DFT results

1. CuInSTe in I212121: DFT-LDA formation energy -0.35 eV per atom